DFT results

| formula | case | theory | remark | Bader charge of the reacting Ru atom at the transition state [e] | Bader charge of the reacting C atom at the transition state [e] | Bader charge of the reacting H atom at the transition state [e] |
|---|---|---|---|---|---|---|
| bare Ru(0001) surface | reaction Ru(EtCp)2 → C14H17Ru* + H* (by C-H scission; Ru(EtCp)2 = bis(ethylcyclopentadienyl)ruthenium) at a full inhibitor layer of 1-octanethiol (bound by OctSH → C8H17S* + ½ H2; 5.7 per nm²), less one molecule per cell,, 1.57 nm² of surface per supercell | r2SCAN+rVV10 | an unconfirmed saddle; the reference layer relaxed to a lower form | 0.12 | -0.18 | -0.05 |